DFT results

DFT-LDA gives orthorhombic TiZr3N2 (Amm2, No. 38) (remark: doubtful: it includes the strain energy of another functional's geometry) a formation enthalpy of -1.56 eV per atom. DFT (PBE) predicts that tetragonal Al2CuNi (P4/mmm, No. 123) has a stiffness matrix element C33 of 167.2 GPa, a stiffness matrix element C44 of 105.7 GPa, a Poisson's ratio νH in the Hill approximation of 0.306, a longitudinal acoustic velocity (polycrystalline average) of 6.165 km s⁻¹, a speed of sound (shear waves, polycrystal) of 3.259 km s⁻¹ and an elastic-constant Debye temperature TD of 464.6 K. rev-vdW-DF2 predicts that a P-for-S substitution (next to 2 Hf and 1 Ti) in monoclinic TiHfS2Se2 (Pm, No. 6) (site fraction 1/8) has a density of states within about 0.4 eV of the Fermi energy of 0.217 states/eV per atom. DFT (PBEsol) predicts that a sheet of In8Te4SeS3 (remark: doubtful) has an electron affinity of 4.24 eV. MACE-MPA-0 (machine-learned potential) predicts that TiTa2Si6 (C222) has a lowest optical phonon frequency at Γ (imaginary shown as negative) of 123.1 1/cm. DFT-LDA gives a Cu-for-Mg substitution (site 2 of 2) in orthorhombic ZnCdMg6Se8 (Cmmm, No. 65) (site fraction 1/12) (remark: doubtful) a total spin magnetic moment of the cell of 0.243 μB and a highest spin moment of any atom of 0.072 μB. DFT (PBE) predicts that a (1 0 0) slab of FeB-type TiSi (12.9 Å slab) has a density of states within about 0.2 eV of the Fermi energy of 0.530 states/eV per atom. DFT (PBE) gives a (0 0 1) slab of cubic ReSTe (F-43m, No. 216) (10.2 Å slab) a work function of 4.62 eV. DFT (PBE) predicts that a Sn-for-Ge substitution in tetragonal WGeSi (P4/mmm, No. 123) (site fraction 1/8) (remark: doubtful: it includes the strain energy of another functional's geometry) has a substitutional energy of 1.25 eV. PET-OMat-S (machine-learned potential) predicts that a (1 0 0) slab of tetragonal In5P4Sb (I-4m2, No. 119) (4.3 Å slab) has a surface formation energy of 0.41 J m-2. DFT (PBE) gives a Zn-for-Ga substitution in trigonal GaInN2 (P3m1, No. 156) (site fraction 1/9) a cell parameter a of 3.398 angstrom, a cell parameter along the c axis of 5.571 angstrom, a mean dopant–neighbour distance over the 4 closest atoms of 2.101 angstrom and a relative variation of the volume per atom of 0.187 %. PET-OMat-S (machine-learned potential) predicts that the (001) surface of IrPd2NiGe2 (P-4m2) (12.9 Å film) has a surface formation energy of 1.08 J m-2. DFT (PBEsol) predicts that Hf2Ti6C5 (R-3m) has an atomic volume of 12.7 A^3/atom. DFT-LDA gives the (110) surface of HfTiN2 (P4/mmm) (8.8 Å film) (remark: doubtful: it includes the strain energy of another functional's geometry) a surface formation energy of 1.82 J m-2. HSE06+D3(BJ) predicts that a neutral As-on-Al antisite defect (site 1 of 2) in monoclinic AlGa2As2Sb (Cm, No. 8) (36-atom simulation cell) has a total spin magnetic moment of the cell of 0.000 μB and a highest spin moment of any atom of 0.000 μB. SevenNet-l3i5 (machine-learned potential) predicts that rhombohedral Al4P3As (R3m, No. 160) (remark: without LO-TO splitting) has an ω_max(Γ) of 423 1/cm.